Simulation summary

Formula & Symmetry & System & Theory & Net spin moment of the cell [μB] & Largest spin moment on one atom [μB] \\
\hline
InBa₃S₄Cl & I4/mcm & point defect Cl(S)⁰, simulation box of 36 atoms & DFT (r2SCAN) & 1 & 0.212 \\